compound  space group  system  observed  theory  ΔHf [eV atom⁻¹]
sodium bromide (NaBr)  P63/mmc  P-62m starting geometry  NaBr (cubic, Fm-3m): formation enthalpy = -361 kJ/mol (298 K)  GGA-PBE  -1.60
TaW2MoS8  P3m1  -  -  PBE+D3(BJ)  -1.01
NaNbO2  P3m1  -  -  PW91  -1.79
PtPdNi2  C2/m  -  -  SevenNet-0 (machine-learned potential)  0.00